Simulation summary

| crystal | symmetry | system | theory | remark | result |
|---|---|---|---|---|---|
| SrZrFe4Ge4 | C2/m, monoclinic | treated as non-magnetic | PBEsol | doubtful | energy relative to the ferromagnetically initialized state 168.2 meV per Fe atom |
| La4GeAsTe2 | P2/m, monoclinic | under biaxial strain of +0.5% in the (010) plane | r²SCAN | - | lattice constant a 7.792 Å; lattice parameter b 4.464 Å; unit-cell edge length c 7.947 Å; theoretical density 6.093 g/cc; mean nearest-neighbour (NN) spacing 3.136 Å; distance from tellurium to the closest atom in its first coordination shell 3.307 Å |
| RbPrSe2 | R-3m, rhombohedral | - | HSE06 | doubtful: the run may have ended in a false, metastable or unconverged electronic or spin state | calculated band-gap energy 0.00 eV |
| Y2Ag2ZrSnS8 | C2/m | - | MACE-MPA-0 (machine-learned potential) | - | bulk modulus B0 57 GPa |